Compound	Symmetry	Functional	Remark	Excess enthalpy over a mechanical mixture of P-3m1 IrNi3Cu2 and P-3m1 IrRu3Cu2 [meV per atom]
monoclinic Ir2NiRu5Cu4	Cm	r2SCAN	doubtful: it includes the strain energy of another functional's geometry	26.55